a BiITe/MoSe2 van der Waals heterostructure was studied in r²SCAN+rVV10 with HSE06 band edges, where its electron barrier from the lower sheet into the upper equals -0.926 eV. a BiTeBr/SnSe2 van der Waals heterostructure was studied in r²SCAN+rVV10 with HSE06 band edges, where its electron barrier from the lower sheet into the upper equals -0.633 eV.